First-principles data

We ran r²SCAN on an extra Ge atom in amorphous SiOₓ with x = 1.5 (charge +2, Fermi level at mid-gap, mean over cells' lowest sites) (remark: not checked against measurements; the glass is a bond-switching model) and found that its solution energy with respect to elemental bulk Ge is 5.27 eV and its insertion energy relative to an isolated Ge atom is 1.39 eV.

When an extra Ge atom in silicon-rich hydrogenated amorphous silicon nitride (SiN:H) with 13% H (charge +4, Fermi level at mid-gap, mean over cells' lowest sites) is calculated with r²SCAN (remark: not checked against measurements; the glass is a bond-switching model), the solution energy with respect to elemental bulk Ge is 7.50 eV and the insertion energy relative to an isolated Ge atom is 3.62 eV.

We ran r2SCAN+rVV10 on r2SCAN geometries on an extra Co atom in organosilicate glass (SiCOH) with CH2 as a quarter of its bridges (charge -1, Fermi level at mid-gap, mean over cells' lowest sites) (remark: not checked against measurements; the glass is a bond-switching model) and found that its solution energy with respect to elemental bulk Co is 4.26 eV and its insertion energy relative to an isolated Co atom is -0.63 eV.

We ran r²SCAN on N trapped at a vacancy of Al in V2AlC (P63/mmc) (N next to 2 Al and 2 V, including the vacancy's formation, N taken from NH3 with release of H2, removed Al referred to the pure element) (remark: not checked against measurements) and found that its energy of solution ΔE_sol (ZPE not included) is 3.02 eV and its solution energy E_sol including zero-point energy is 2.59 eV.

When the point defect Sc_Nb in Nb₂N (niobium subnitride) (P3̄1m, No. 162) (rich limits set by the pure elements or spontaneous vacancies, ignoring other compounds) is calculated with optB86b-vdW on r2SCAN geometries (remark: not checked against measurements), the defect formation energy of dissolved Sc, Nb-rich chemical potentials, bulk Sc reference is -0.70 eV and the defect formation energy of dissolved Sc, N-rich chemical potentials, bulk Sc reference is -2.27 eV.

When an extra Sb atom in amorphous Ni55W45 (relaxed from the largest voids, mean over sites) is calculated with PBEsol on r2SCAN geometries (remark: not checked against measurements; a learned potential made the glass), the solution energy with respect to elemental bulk Sb is 0.65 eV and the solution energy at the saddle point of the lowest-barrier hop, relative to bulk Sb is 2.54 eV.

When the V_Si–P complex in RhSi (rhodium monosilicide) (Pnma, No. 62) (P next to 6 Rh and 2 Si, including the vacancy's formation, P taken from P2 gas, removed Si referred to the pure element) is calculated with RPBE on rescaled r2SCAN geometries (remark: not checked against measurements), the energy of solution ΔE_sol (ZPE not included) is -0.39 eV and the ZPE-corrected solution energy (ZPE from r2SCAN) is -0.36 eV.

We ran r²SCAN on Bi on Zr's site in ZrSi2 (Cmcm) (rich limits set by the pure elements or spontaneous vacancies, ignoring other compounds) (remark: not checked against measurements) and found that its defect formation energy of dissolved Bi, Zr-rich chemical potentials, bulk Bi reference is 5.49 eV and its defect formation energy of dissolved Bi, Si-rich chemical potentials, bulk Bi reference is 3.90 eV.

When an extra Ta atom in amorphous Ni50Ta50 (relaxed from the largest voids, mean over sites) is calculated with RPBE on r2SCAN geometries (remark: not checked against measurements; a learned potential made the glass), the solution energy with respect to elemental bulk Ta is 1.16 eV.

When the point defect Mn_Ti in TiSi₂ (titanium disilicide) (Cmcm, No. 63) is calculated with PBEsol on r2SCAN geometries (remark: not checked against measurements), the heat of solution of manganese (references: bulk Mn and bulk Ti) is 2.09 eV.

We ran PBEsol on r2SCAN geometries on Ge on Ti's site in RuTi (Pm-3m) (remark: not checked against measurements) and found that its heat of solution of germanium (references: bulk Ge and bulk Ti) is 0.27 eV.

We ran r²SCAN on the point defect Cᵢ in TaN (tantalum mononitride) (P6̄2m, No. 189) (most stable site, C takes a site of N and pushes that atom out, C next to 5 Ta, host N displaced off the lattice sites, C taken from CH4 with release of H2) (remark: not checked against measurements; the lowest interstitial has a host atom off its site, which may take a high barrier to reach; in the undisturbed crystal it would dissolve less, bind to vacancies much more strongly and perhaps move faster) and found that its energy of solution ΔE_sol (ZPE not included) is 3.32 eV and its solution energy E_sol including zero-point energy is 2.79 eV.

We ran PBEsol on r2SCAN geometries on Nb on Mo's site in Mo2C (Pbcn) (rich limits set by the pure elements or spontaneous vacancies, ignoring other compounds) (remark: not checked against measurements) and found that its defect formation energy of dissolved Nb, Mo-rich chemical potentials, bulk Nb reference is -0.67 eV and its defect formation energy of dissolved Nb, C-rich chemical potentials, bulk Nb reference is -0.98 eV.

We ran r²SCAN on the point defect La_Si in RuSi (ruthenium monosilicide) (Pm3̄m, No. 221) (remark: not checked against measurements) and found that its heat of solution of lanthanum (references: bulk La and bulk Si) is 3.28 eV.

We ran PBEsol on r2SCAN geometries on an K atom inserted into amorphous TeO₂ (charge +1, Fermi level at mid-gap, mean over cells' lowest sites) (remark: not checked against measurements; a learned potential made the glass) and found that its solution energy with respect to elemental bulk K is -2.25 eV and its insertion energy relative to an isolated K atom is -3.18 eV.

When the point defect Cd_Al in intermetallic OsAl (Pm3̄m, No. 221) is calculated with RPBE on r2SCAN geometries (remark: not checked against measurements), the heat of solution of cadmium (references: bulk Cd and bulk Al) is 3.39 eV.

We ran optB86b-vdW on r2SCAN geometries on the point defect Ag_B in ZrB₂ (zirconium boride) (P6/mmm, No. 191) (remark: not checked against measurements; may not be converged with the cell's size) and found that its heat of solution of silver (references: bulk Ag and bulk B) is 5.49 eV.

When the point defect Beᵢ in NiSi₂ (nickel disilicide) (Fm3̄m, No. 225) is calculated with optB86b-vdW on r2SCAN geometries (remark: not checked against measurements), the Be defect formation energy (reference: elemental bulk Be) is 2.40 eV.

When B trapped at a vacancy of N in Ta4N5 (I4/m) (the lowest of the inequivalent N sites, B next to 5 Ta, including the vacancy's formation, B taken from B2H6 with release of H2, removed N referred to the pure element) is calculated with RPBE on rescaled r2SCAN geometries (remark: not checked against measurements), the energy of solution ΔE_sol (ZPE not included) is 1.71 eV and the ZPE-corrected solution energy (ZPE from r2SCAN) is 1.42 eV.

When the point defect Mn_Al in RhAl (rhodium aluminide) (Pm3̄m, No. 221) (rich limits set by the pure elements or spontaneous vacancies, ignoring other compounds) is calculated with r²SCAN (remark: not checked against measurements), the defect formation energy of dissolved Mn, Rh-rich chemical potentials, bulk Mn reference is -1.21 eV and the defect formation energy of dissolved Mn, Al-rich chemical potentials, bulk Mn reference is 0.58 eV.

When the point defect Cr_Hf in HfC (hafnium monocarbide) (Fm3̄m, No. 225) is calculated with PBEsol on r2SCAN geometries (remark: not checked against measurements), the heat of solution of chromium (references: bulk Cr and bulk Hf) is 3.52 eV.

When an extra Ir atom in amorphous Zr2Al2O7 (charge -1, Fermi level at mid-gap, mean over cells' lowest sites) is calculated with HSE06 on r2SCAN geometries (remark: not checked against measurements; a learned potential made the glass), the insertion energy relative to an isolated Ir atom is -1.82 eV.

When the point defect Zn_N in Ti₂CN (I4₁/amd, No. 141) (an ordered alloy) is calculated with RPBE on r2SCAN geometries (remark: not checked against measurements), the Zn impurity formation energy, referenced to bulk Zn and N₂ is 5.67 eV.

When the point defect Clᵢ in MoN (molybdenum mononitride) (Pnma, No. 62) (most stable site, Cl taken from Cl2 gas) is calculated with r2SCAN+rVV10 on rescaled r2SCAN geometries (remark: not checked against measurements; the defect's cell may have distorted, which slightly raises its energy; the small cell strains the interstitial, raising its energy), the energy of solution ΔE_sol (ZPE not included) is 5.69 eV and the ZPE-corrected solution energy (ZPE from r2SCAN) is 5.74 eV.